formula & case & theory & remark & result \\
\hline
the reaction Hf(CH3NCH2)(N(CH3)2)* → Hf(N(CH3)2)* + CH3NCH2* on Hf/N-terminated HfN(100) & - & rev-vdW-DF2 & the saddle has no imaginary mode on a rigid slab; the program warned about an electronic state & stretched Hf-N bond length in the TS geometry (bond breaking) 3.47 Å; net charge on the adsorbate at the saddle point (Bader partitioning) -0.97 e; ZPE correction to E$_a$,fwd -0.02 eV \\
alpha-AlF$_3$(11-20) & reaction Al* + 3 F* + SiCl4(g) → Al vacancy + AlF2Cl(g) + SiFCl3(g) at a top Al atom (originally bonded to 5 F), 1.39 nm² cell & rev-vdW-DF2//r2SCAN+rVV10 & r2SCAN+rVV10 missed its lab check on which materials etch & ΔE$_{overall}$ per atom removed 3.28 eV \\